BiInS$_{2}$ in No. 11, (010) facet
functional: r2SCAN
surface formation energy: 0.2 J/m2

TiNi$_{2}$Cu in No. 59, (121) facet, spin-paired calculation
functional: r2SCAN+rVV10
surface formation energy: 2.6 J/m2